NaSr₄GdYAlB₆O₁₈ (P1) was studied in r2SCAN0 (remark: the magnetic order is undecided), where its net magnetization equals 0.22 μB per atom.

Within r2SCAN, a (101̄5) slab of scandium hafnium nitride Sc₂HfN (P3m1) is found to have a surface energy γ of 1.51 J/m^2.

Within r2SCAN, La8Ti7WMoSb7O48 (P312) is found to have a crystallographic density Dx of 5.64 g/cm^3, an E_hull (compound itself excluded from the hull) of 35 meV per atom and a cohesive energy (E_coh) of 6.03 eV atom⁻¹.

Within r2SCAN, the magnesium hafnium titanium nitride MgHf₂TiN₄ (P3₁21) is found to have a net magnetization of 0.00 μB per atom.